{"compound": "Zn3Li2Te4", "space_group": "P-43m, #215", "method": "PET-OMAD-S (machine-learned potential)", "GH [GPa]": 15.85, "polycrystalline Young's modulus (Hill) [GPa]": 41.53, "elastic stiffness c11 [GPa]": 53.09, "elastic stiffness c12 [GPa]": 28.19, "elastic stiffness c44 [GPa]": 18.62, "highest Gamma-point phonon wavenumber of the calculated cell [cm-1]": 351.1}
{"compound": "CrNbTa2P4", "space_group": "Pmn21, #31", "system": "superlattice, 2/2 stacking", "method": "PET-OMat-S (machine-learned potential)", "GH [GPa]": 101.3, "polycrystalline Young's modulus (Hill) [GPa]": 256.2, "Poisson's ratio νH in the Hill approximation": 0.264, "longitudinal sound velocity vl (polycrystalline) [km s⁻¹]": 6.066, "transverse elastic wave velocity in the polycrystal [km s⁻¹]": 3.434, "ΘD (elastic) [K]": 458.7}
{"compound": "MoHfCN", "space_group": "P-3m1, #164", "system": "superlattice, 2/2 stacking", "method": "PET-OMAD-S (machine-learned potential)", "GH [GPa]": 153.5, "polycrystalline Young's modulus (Hill) [GPa]": 388.2, "elastic stiffness c11 [GPa]": 431.1, "elastic stiffness c12 [GPa]": 127.1, "elastic stiffness c13 [GPa]": 212.8, "elastic stiffness c33 [GPa]": 562.2}
{"compound": "Sn2CoCuMn2", "space_group": "P-6m2, #187", "method": "PET-OMat-S (machine-learned potential)", "GH [GPa]": 14.30, "polycrystalline Young's modulus (Hill) [GPa]": 40.86, "elastic stiffness c11 [GPa]": 138.7, "elastic stiffness c12 [GPa]": 135.4, "elastic stiffness c13 [GPa]": 40.43, "elastic stiffness c33 [GPa]": 161.3}
{"compound": "ZnHgSiSe2S2", "space_group": "P-4, #81", "system": "superlattice, 2/2 stacking", "method": "PET-OMAD-S (machine-learned potential)", "GH [GPa]": 20.36, "polycrystalline Young's modulus (Hill) [GPa]": 52.02, "Poisson's ratio νH in the Hill approximation": 0.278, "longitudinal sound velocity vl (polycrystalline) [km s⁻¹]": 3.495, "transverse elastic wave velocity in the polycrystal [km s⁻¹]": 1.938, "ΘD (elastic) [K]": 227.4}
{"compound": "Ga6NbTa", "space_group": "Cmmm, #65", "system": "superlattice, 1/1 stacking", "method": "PET-OMat-S (machine-learned potential)", "GH [GPa]": 78.26, "polycrystalline Young's modulus (Hill) [GPa]": 194.2}
{"compound": "AlGaScInO6", "space_group": "R3, #146", "system": "superlattice, 1/1 stacking", "method": "MACE-MPA-0 (machine-learned potential)", "GH [GPa]": 80.62, "polycrystalline Young's modulus (Hill) [GPa]": 210.9, "elastic stiffness c11 [GPa]": 312.0, "elastic stiffness c12 [GPa]": 144.8, "elastic stiffness c13 [GPa]": 109.4, "elastic stiffness c33 [GPa]": 297.8}
{"compound": "Co2PdPtNi2", "space_group": "P3m1", "system": "1 + 1 superlattice", "method": "PET-OMat-S (machine-learned potential)", "GH [GPa]": 89.55, "polycrystalline Young's modulus (Hill) [GPa]": 233.0, "elastic stiffness c11 [GPa]": 346.7, "elastic stiffness c12 [GPa]": 140.8, "elastic stiffness c13 [GPa]": 108.7, "elastic stiffness c33 [GPa]": 346.7}
{"compound": "Ga2InAlSbAs3", "space_group": "P3m1, #156", "system": "superlattice, 3/3 stacking", "method": "SevenNet-0+D3(BJ) (machine-learned potential)", "GH [GPa]": 18.38, "polycrystalline Young's modulus (Hill) [GPa]": 49.55, "Poisson's ratio νH in the Hill approximation": 0.348, "Vickers hardness HV from an empirical formula [GPa]": 2.775, "longitudinal sound velocity vl (polycrystalline) [km s⁻¹]": 3.931, "transverse elastic wave velocity in the polycrystal [km s⁻¹]": 1.898}
{"compound": "Zn4S2TeSe", "space_group": "P-4m2, #115", "system": "superlattice, 1/1 stacking", "method": "PBE", "GH [GPa]": 28.07, "polycrystalline Young's modulus (Hill) [GPa]": 72.53, "elastic stiffness c11 [GPa]": 104.9, "elastic stiffness c12 [GPa]": 25.53, "elastic stiffness c13 [GPa]": 45.60, "elastic stiffness c33 [GPa]": 79.43}
{"compound": "YLaBr3Cl3", "space_group": "P3, #143", "system": "superlattice, 2/2 stacking", "method": "MACE-MPA-0 (machine-learned potential)", "GH [GPa]": 8.32, "polycrystalline Young's modulus (Hill) [GPa]": 21.74}
{"compound": "Au2RbCsTe2", "space_group": "Pmm2, #25", "system": "superlattice, 1/1 stacking", "method": "PET-OMat-S (machine-learned potential)", "remark": "doubtful: it relaxed to a cell whose proportions differ from the given one's by over 8%", "GH [GPa]": 3.07, "polycrystalline Young's modulus (Hill) [GPa]": 8.34, "highest Gamma-point phonon wavenumber of the calculated cell [cm-1]": 189.2}
{"compound": "Ag2Th", "space_group": "P6/mmm, #191", "method": "PET-OMat-S (machine-learned potential)", "GH [GPa]": 29.89, "polycrystalline Young's modulus (Hill) [GPa]": 79.90, "elastic stiffness c11 [GPa]": 138.0, "elastic stiffness c12 [GPa]": 69.07, "elastic stiffness c13 [GPa]": 58.19, "elastic stiffness c33 [GPa]": 100.2}
{"compound": "Mo3Nb", "space_group": "P4/mmm, #123", "method": "PET-OMAD-S (machine-learned potential)", "GH [GPa]": 81.29, "polycrystalline Young's modulus (Hill) [GPa]": 218.2, "elastic stiffness c11 [GPa]": 388.6, "elastic stiffness c12 [GPa]": 151.8, "elastic stiffness c13 [GPa]": 152.5, "elastic stiffness c33 [GPa]": 382.8}
{"compound": "TiVGe2Si2", "space_group": "P2", "system": "2 + 2 superlattice", "method": "SevenNet-l3i5 (machine-learned potential)", "GH [GPa]": 63.65, "polycrystalline Young's modulus (Hill) [GPa]": 165.9}
{"compound": "Mo2TeSSe2", "space_group": "R3m, #160", "system": "superlattice, 1/1 stacking", "method": "PET-OMAD-S+D3(BJ) (machine-learned potential)", "GH [GPa]": 43.98, "polycrystalline Young's modulus (Hill) [GPa]": 109.5, "elastic stiffness c11 [GPa]": 189.1, "elastic stiffness c12 [GPa]": 55.79, "elastic stiffness c13 [GPa]": 29.28, "elastic stiffness c33 [GPa]": 88.24}